Calculated properties

ScAl2N3 in I-4m2, tetragonal (at 2.5 GPa) was studied in GGA-PBEsol, where its lowest optical phonon at the zone centre (negative if imaginary) equals 206.2 cm⁻¹, its mean lattice thermal conductivity at 300 K equals 90.84 W/(m K), its lattice thermal conductivity across the c axis at 300 K equals 113.6 W/(m K) and its mean lattice thermal conductivity at 300 K with a single isotope of each element equals 90.91 W/(m K).

MgCdSi2P4 in I-4 (-1.2% biaxial strain in the (001) plane) was studied in GGA-PBEsol, where its lowest optical phonon at the zone centre (negative if imaginary) equals 80.88 cm⁻¹.